{"compound": "Rb2CrF5", "space_group": "P4/mmm", "system": "+4.5% biaxial strain in the (001) plane, other dimensions held", "method": "HSE06", "calculated band gap [eV]": 5.17}
{"compound": "Ru3Si", "space_group": "P4/mmm", "method": "r2SCAN", "resistivity times mean free path, ρλ (in the basal plane) [10⁻¹⁶ Ω m²]": 7.467, "resistivity times mean free path, ρλ (along c) [10⁻¹⁶ Ω m²]": 11.72}
{"compound": "full-Heusler YPd2Sn", "method": "PBEsol", "remark": "doubtful: differences from other cells or methods may come from unequal k-meshes, smearings or other settings; without LO-TO splitting", "top optical phonon [cm-1]": 174}
{"compound": "ZrCuAl2", "space_group": "Cmcm", "method": "PET-OMat-S (machine-learned potential)", "energy of formation [eV/atom]": -0.41}
{"compound": "TiHfGaAl", "space_group": "Pmmm", "method": "HISS", "calculated band gap [eV]": 0.00}
{"compound": "SbAlF6", "space_group": "R-3", "method": "vdW-DF2", "lowest optical phonon at the zone centre (negative if imaginary) [cm⁻¹]": 137.9}
{"compound": "CoTe5", "space_group": "P2/m", "system": "3 GPa", "method": "PBEsol+DMFT", "largest lasting moment of a d shell in the paramagnet [μB]": 0.307, "largest instantaneous moment of a d shell [μB]": 1.345, "mass enhancement of the quasiparticles": 1.252}
{"compound": "Lu4TeS5", "space_group": "Pm", "method": "HSE06", "calculated band gap [eV]": 1.38}
{"compound": "Ta2Ti2Ir3Rh", "space_group": "Fmmm", "system": "at the lattice parameters of Ta2Mn2Ir3Rh", "method": "HSE06", "density of states within about 0.2 eV of the Fermi level [states/eV per atom]": 0.639}
{"compound": "Ba3Sr2N2S2", "space_group": "Cm", "method": "r2SCAN", "remark": "doubtful", "hole mass (harmonic mean over directions) [m_e]": 2.721}
{"compound": "Sn3SSe2", "space_group": "C2/m", "method": "r2SCAN", "density [g/cm³]": 5.738, "mean distance to the nearest neighbour [Å]": 2.948, "lattice constant a [Å]": 21.88, "lattice constant b [Å]": 4.208, "lattice constant c [Å]": 7.274, "β of the conventional cell [°]": 109.3}
{"compound": "SeO2", "space_group": "Ama2", "method": "PBEsol", "density [g/cm³]": 4.136, "mean distance to the nearest neighbour [Å]": 1.704, "lattice constant a [Å]": 5.105, "lattice constant b [Å]": 7.336, "lattice constant c [Å]": 4.759, "mean distance from the Se site to its 3 nearest neighbours [Å]": 1.762, "measured": "SeO2 (downeyite, P42/mbc): density 4.161 g/cm³ (X-ray)"}
{"compound": "ScV3B8", "space_group": "P6/mmm", "method": "HSE06", "remark": "doubtful: it includes the strain energy of another functional's geometry", "energy of formation [eV/atom]": -0.86}
{"compound": "AcCuF6", "space_group": "C2/m", "system": "5 GPa", "method": "PBEsol", "net moment [μB/atom]": 0.00}
{"compound": "NiPd2Cu3P6", "space_group": "R-3", "method": "HSE06", "calculated band gap [eV]": 0.00}
{"compound": "LaLiSTe", "space_group": "R-3m", "method": "HSE12s", "calculated smallest direct gap [eV]": 3.253}